An H on metal at an O vacancy holding one H (charge +1) in InGaZnO₄ in the amorphous phase was studied in r²SCAN (remark: such values missed their lab check, which had only other elements; a learned potential made the glass; some sites aren't minima in HSE06; some sites include a lasting rearrangement of the glass), where its mean abs(C_Q) for ²H over 48 sites equals 0.056 MHz, its lowest absolute value of C_Q(²H) across 48 sites equals 0.026 MHz, its largest absolute ²H quadrupole coupling constant C_Q among 48 sites equals 0.076 MHz, its site-to-site variation in the absolute ²H quadrupole coupling constant C_Q (1σ, 48 sites) equals 0.014 MHz, its size of the quadrupole coupling C_Q of ²H (mean over the 4 sites where it's bonded to 1 Ga) equals 0.072 MHz and its size of the quadrupole coupling C_Q of ²H (mean over the 8 sites where it's bonded to 1 Ga and 1 Zn) equals 0.063 MHz.